Calculated properties

We ran PET-OMat-S (machine-learned potential) on Ag₅Au [P6̄2m] and found that its formation energy from the elements is -0.04 eV/atom.

We ran r2SCAN meta-GGA on neutral antisite Sc on the Zn sublattice in Zn₃CuSc₃Si₂ [P31m] (27-atom host supercell, chemical potentials taken from the elemental phases) and found that its formation enthalpy is 0.91 eV.